DFT results

otherwise H-covered Si(110), band of the Si-H stretch of SiH bonded to Ge and two Si (one mode per cell) at the reacting site before the step GeH3* → GeH* + H2(g) (at two bonded surface atoms (Ge-GeH3 and Ge-H)), 1.3 nm² cell; rev-vdW-DF2; band position (harmonic approximation): 2073 cm-1
otherwise H-covered 3C-SiC(001)-2×1, band of the bend of CH bonded to C and Si (the lower in wavenumber of 2 such; one mode per cell) at the reacting site after the step C2H2(g) → C2H2* (at the two atoms of one dimer (bare Si and bare Si)), 1.5 nm² per periodic cell; rev-vdW-DF2 (remark: the product may have lower forms); band position (harmonic approximation): 710 cm-1
C in Fd-3m, interstitial H next to interstitial H, charge 0, C3v symmetry, local vibrational mode: the highest of 3, shared by the defect's H and H; HSE06 at r2SCAN's lattice; harmonic wavenumber ν̃: 3884 cm-1
amorphous SiO₂ surface carrying 4.1 × 10¹⁴ OH/cm², band of the O-H stretch of OH bonded to Si (one mode per cell) at the reacting site before the step O-H* + O-MoCl4* → (O)2MoCl3* + HCl (earlier: MoCl5 binds at O-H and loses Cl as HCl), 1.5 nm² per periodic cell; rev-vdW-DF2 (remark: such values missed their lab check in r2SCAN+rVV10; one small patch, and a learned potential made the glass); band position (harmonic approximation): 3688 cm-1
gaseous HNO⁺, doublet, cation of: nitroxyl; ωB97X-D3(BJ); harmonic normal-mode frequency no. 1 of 3 counted from the lowest: 1086 cm-1; harmonic normal-mode frequency no. 2 of 3 counted from the lowest: 2119 cm-1; harmonic normal-mode frequency no. 3 of 3 counted from the lowest: 2849 cm-1
baddeleyite-type hafnium oxide, nearest-neighbor S_O–Hᵢ pair, charge +3, at a 3-fold site of O, C1 symmetry, local vibrational mode: the 2nd highest of 2, a bend or wag of H across its bond to O; DFT-r2SCAN; harmonic wavenumber ν̃: 928 cm-1; harmonic vibrational frequency with ¹⁸O substituted for ¹⁶O at an O site 0.98 Å from the defect H atom: 926 cm-1
gaseous Mo(NH2)⁻, quintet, anion of: amidomolybdenum; ωB97X-D3(BJ); harmonic normal-mode frequency no. 1 of 6 counted from the lowest: 417 cm-1; harmonic normal-mode frequency no. 2 of 6 counted from the lowest: 546 cm-1; harmonic normal-mode frequency no. 3 of 6 counted from the lowest: 591 cm-1; harmonic normal-mode frequency no. 4 of 6 counted from the lowest: 1534 cm-1; harmonic normal-mode frequency no. 5 of 6 counted from the lowest: 3476 cm-1; harmonic normal-mode frequency no. 6 of 6 counted from the lowest: 3565 cm-1
TiN(111), with a full layer of NH in the places of the next N, band of the skeletal bend at NH bonded to three Ti (mixed with the antisymmetric Ti-N stretch of NH bonded to three Ti; Ti-N stretch of NH bonded to three Ti; 21 modes per cell), 0.9 nm² cell; r2SCAN+rVV10 (remark: such values missed their lab check in r2SCAN+rVV10; an idealized termination; less sure, as it couples to atoms that were held); harmonic band position averaged over modes with intensities as weights: 466 cm-1; harmonic wavenumber after deuteration (H → D): 442 cm-1
amorphous Si3N4 with 4.3 NH2 and 4.3 NH per nm², band of the symmetric N-H stretch of weakly hydrogen-bonded NH2 bonded to Si (one mode per cell), 1.2 nm² cell; rev-vdW-DF2 (remark: such values missed their lab check in r2SCAN+rVV10; one small patch, and a learned potential made the glass); band position (harmonic approximation): 3334 cm-1
clean (0001) surface of ruthenium, band of the symmetric C-H stretch of CH3 bonded to three Ru (one mode per cell) at the reacting site before the step Me* + H* → CH4 (earlier: CH4 dissociates at a bond to H), 1.0 nm² per periodic cell; DFT-PBEsol (remark: such values missed their lab check in r2SCAN+rVV10); band position (harmonic approximation): 2588 cm-1
wurtzite GaN in P63mc, Be on Ga's site next to O on N's site, charge 0, C3v symmetry, local vibrational mode: the 2nd highest of 4, 2-fold degenerate, in a phonon gap; RPBE at r2SCAN's lattice (remark: its lab check passed, but had no case like this); harmonic wavenumber ν̃: 482 cm-1
hafnon (hafnium silicate), nearest-neighbor P_Si–Hᵢ pair, charge 0, Cs symmetry, local vibrational mode: the highest of 6, mainly a stretch of P-H; PBEsol at r2SCAN's lattice (remark: rough, as the stretch pulls hard on its neighbours); harmonic wavenumber ν̃: 2506 cm-1
gaseous CrO2⁻, quartet, anion of: chromium dioxide; ωB97X-D3(BJ); harmonic normal-mode frequency no. 1 of 3 counted from the lowest: 232 cm-1; harmonic normal-mode frequency no. 2 of 3 counted from the lowest: 905 cm-1; harmonic normal-mode frequency no. 3 of 3 counted from the lowest: 958 cm-1
beta-gallium oxide in No. 12, nearest-neighbor N_O–Hᵢ pair, charge 0, at a 3-fold site of O, Cs symmetry, local vibrational mode: the highest of 3, mainly a stretch of N-H; PBEsol at r2SCAN's lattice; harmonic wavenumber ν̃: 3010 cm-1
gaseous TiFCl⁻, doublet, anion of: chlorofluorotitanium; ωB97X-D3(BJ) (remark: a ground state's spin is unsure); harmonic normal-mode frequency no. 1 of 4 counted from the lowest: 32 cm-1; harmonic normal-mode frequency no. 2 of 4 counted from the lowest: 43 cm-1; harmonic normal-mode frequency no. 3 of 4 counted from the lowest: 322 cm-1; harmonic normal-mode frequency no. 4 of 4 counted from the lowest: 594 cm-1
gaseous VCl2⁺, triplet, cation of: vanadium dichloride; ωB97X-D3(BJ); harmonic normal-mode frequency no. 1 of 3 counted from the lowest: 57 cm-1; harmonic normal-mode frequency no. 2 of 3 counted from the lowest: 471 cm-1; harmonic normal-mode frequency no. 3 of 3 counted from the lowest: 592 cm-1
Ge(100)-(2×1), with one OH and one H on each dimer, and every OH on the same side of the row, band of the rock of CH2 bonded to C and N (mixed with the rock of CH3 bonded to C; the lower in wavenumber of 2 such; 2 modes per cell) at the reacting site after the step O-H* + Hf(NEtMe)4 → O-Hf(NEtMe)3* + HNEtMe, 1.3 nm² cell; DFT-PBEsol (remark: the product may have lower forms); harmonic band position averaged over modes with intensities as weights: 765 cm-1
monoclinic zirconia, nearest-neighbor Si_Zr–Hᵢ pair, charge -1, C1 symmetry, local vibrational mode: the highest of 6, mainly a stretch of Si-H; PBEsol at r2SCAN's lattice; harmonic wavenumber ν̃: 2562 cm-1
sapphire (alumina), nearest-neighbor Ca_Al–Hᵢ pair, charge 0, C1 symmetry, local vibrational mode: the 2nd highest of 2, a bend or wag of H across its bond to O; DFT-r2SCAN; harmonic wavenumber ν̃: 1202 cm-1
gaseous WOBr2⁺, doublet, cation of: dibromooxotungsten; ωB97X-D3(BJ); harmonic normal-mode frequency no. 1 of 6 counted from the lowest: 56 cm-1; harmonic normal-mode frequency no. 2 of 6 counted from the lowest: 106 cm-1; harmonic normal-mode frequency no. 3 of 6 counted from the lowest: 225 cm-1; harmonic normal-mode frequency no. 4 of 6 counted from the lowest: 312 cm-1; harmonic normal-mode frequency no. 5 of 6 counted from the lowest: 371 cm-1; harmonic normal-mode frequency no. 6 of 6 counted from the lowest: 1135 cm-1
AlN(0001) with 0.75 ML NH₂ and 0.25 ML NH₃ on the top-layer Al atoms, band of the rock of NH3 bonded to Al (6 modes per cell), 1.0 nm² per periodic cell; DFT-PBEsol (remark: the slab has an unscreened polarization field); harmonic band position averaged over modes with intensities as weights: 902 cm-1
clean (110) surface of molybdenum, band of the rock of CH3 bonded to C (mixed with the twist of CH2 bonded to C and S; the higher in wavenumber of 2 such; one mode per cell) at the reacting site after the step EtSH → SEt* + H* (EtSH dissociates at a bond to H), 1.1 nm² per periodic cell; DFT-PBEsol (remark: such values missed their lab check in r2SCAN+rVV10; the product may have lower forms); band position (harmonic approximation): 1193 cm-1
gaseous SeH(SH)⁺, doublet, cation of: hydrido(sulfanyl)selenium; ωB97X-D3(BJ); harmonic normal-mode frequency no. 1 of 6 counted from the lowest: 477 cm-1; harmonic normal-mode frequency no. 2 of 6 counted from the lowest: 510 cm-1; harmonic normal-mode frequency no. 3 of 6 counted from the lowest: 733 cm-1; harmonic normal-mode frequency no. 4 of 6 counted from the lowest: 990 cm-1; harmonic normal-mode frequency no. 5 of 6 counted from the lowest: 2448 cm-1; harmonic normal-mode frequency no. 6 of 6 counted from the lowest: 2698 cm-1
gaseous InH2Br⁻, doublet, anion of: bromodihydridoindium; ωB97X-D3(BJ); harmonic normal-mode frequency no. 1 of 6 counted from the lowest: 186 cm-1; harmonic normal-mode frequency no. 2 of 6 counted from the lowest: 407 cm-1; harmonic normal-mode frequency no. 3 of 6 counted from the lowest: 500 cm-1; harmonic normal-mode frequency no. 4 of 6 counted from the lowest: 605 cm-1; harmonic normal-mode frequency no. 5 of 6 counted from the lowest: 1584 cm-1; harmonic normal-mode frequency no. 6 of 6 counted from the lowest: 1590 cm-1
wurtzite ZnO in P63mc, N on O's site next to interstitial H, charge 0, Cs symmetry, local vibrational mode: the highest of 3, mainly a stretch of N-H; RPBE at r2SCAN's lattice; harmonic wavenumber ν̃: 3248 cm-1